Computed values

* argutite (GeO2), (100)-oriented surface, 4.4 Å film: HSE03 electron affinity 5.65 eV
* Pd2Pt2GeSi3 (space group Pm, No. 6): r2SCAN meta-GGA (remark: doubtful: it includes the strain energy of another functional's geometry) Pt4GeSi3–Pd4GeSi3 mixing energy (Pm endmembers as reference) -10.27 meV per atom
* ordered Ga0.5Al0.5Te (space group P3m1, No. 156), two-dimensional (2D) nanosheet, 1 layer: PBE+D3 (remark: doubtful) electron affinity 3.30 eV
* FeCoB2 (space group I-4m2, No. 119), Cu substituting for Co, 12.5% Cu: r2SCAN meta-GGA DOS within ~0.4 eV of EF 0.410 states/eV per atom, spin polarisation of the electronic states near the Fermi level -31.36 %, net spin magnetization integrated over the cell 12.55 μ_B, largest atomic spin magnetic moment 1.832 μ_B
* B2NP(11-20) (space group R3m, No. 160), 7.2 Å film: DFT-LDA surface energy 0.87 J/m²
* rock-salt ZnO (space group Fm-3m), (001) surface, 6.4 Å film: DFT (PBEsol) E_vac − E_VBM 5.14 eV; vs experiment: ZnO (P63mc): ionisation energy 7.82 eV (photothreshold)
* Sn3Se2Te (space group P-3m1, No. 164), neutral vacancy on the Se sublattice, 24-atom cell: DFT (PBEsol) mean radial shift ⟨Δr⟩ of the defect's first neighbours (negative if inward) -0.092 Å, maximum host-atom displacement Δr_max 0.164 Å
* Cd2Zn2S3Te (space group P3m1, No. 156): DFT (PBEsol) (remark: doubtful) Voigt–Reuss–Hill shear modulus 17.36 GPa, polycrystalline Young's modulus (Hill) 47.38 GPa, c11 76.26 GPa, c12 50.19 GPa, c13 39.97 GPa, c33 115.2 GPa
* gamma-MoC (space group P-6m2, No. 187): DFT (PBE) cell parameter a 2.918 Å, cell length c 2.826 Å; vs experiment: a = 2.9 Å (γ, hexagonal)
* MnCl3 (space group P3212, No. 153), two-dimensional (2D) nanosheet, 1 layer: r2SCAN+rVV10 (remark: not the ground state) largest atomic spin magnetic moment 3.592 μ_B
* TaSnS2 (space group P63/mmc), neutral Sn vacancy, 32-atom cell, from the pure elements: DFT (PBEsol) ΔEf 0.96 eV
* AlTaCSi (space group R3m, No. 160): r2SCAN meta-GGA DOS within ~0.2 eV of EF 0.245 states/eV per atom, average Fermi velocity 6.760 10⁵ m/s